First-principles data

* Cl_Si substitution at the CSL Σ5 (210)[001] symmetric tilt boundary in CaF2-structured NiSi2, one solute atom per 1.30 nm²: RPBE (remark: not checked against measurements) energy of the solute at its most stable segregation site minus that on a substitutional site in bulk NiSi2 -1.76 eV